Simulation summary

compound & system & theory & remark & IR intensity per cell with the field normal to the surface [km/mol] \\
\hline
alpha-cristobalite SiO₂ (101) surface carrying 4.9 × 10¹⁴ single silanols/cm² & band of the bend of CH bonded to two C and Ir (the 2nd highest in wavenumber of 8 such; 2 modes per cell) at the reacting site after the step O-H* + Ir(EtCp)(cod) → O-Ir(cod)* + EtCpH (cod = 1,5-cyclooctadiene), 1.6 nm² cell & PBEsol & not checked against measurements; another conformer than in r2SCAN+rVV10; the product may have lower forms & 0.0 \\